compound  system  method  remark  result
a-Al2O3 with a surface OH coverage of 7.2 per nm²  reaction O-H* + SiMe3(NMe2) → O-SiMe3* + HNMe2 (SiMe3(NMe2) = (dimethylamino)trimethylsilane), 1.11 nm² cell  r2SCAN+rVV10  one patch of a glass that a learned potential made; the saddle may be that of another motion; the slab has a lower form  qB(reacting O, TS) from Bader charge analysis -1.66 e; qB(reacting H, TS) from Bader charge analysis 0.51 e; qB(reacting Si, TS) from Bader charge analysis 2.97 e; qB(reacting N, TS) from Bader charge analysis -1.35 e
hydroxylated α-cristobalite SiO2(101) with 4.9 single silanols per nm²  reaction O-AlMe2* + N2H4 → O-AlMe(NHNH2)* + CH4 (co-reactant's ligand exchange; following O-H* + AlMe3 → O-AlMe2* + CH4; the grafted Al is bonded to one O and one OH of the surface), 1.63 nm² cell  r2SCAN+rVV10  -  net charge of the reacting O atom from Bader analysis of the transition state -1.54 e; net charge of the reacting Al atom from Bader analysis of the transition state 2.49 e; net charge of the reacting C atom from Bader analysis of the transition state -0.66 e; net charge of the reacting N atom from Bader analysis of the transition state -0.99 e
a-HfO2 with a surface OH coverage of 6.7 per nm²  reaction HfCl4 → HfCl3* + Cl* at a full inhibitor layer of benzenethiol (bound by PhSH + OH* → C6H5S* + H2O; 4.2 per nm²), 1.19 nm² cell  r2SCAN+rVV10  one patch of a glass that a learned potential made  qB(reacting O, TS) from Bader charge analysis -1.32 e; qB(reacting Cl, TS) from Bader charge analysis -0.73 e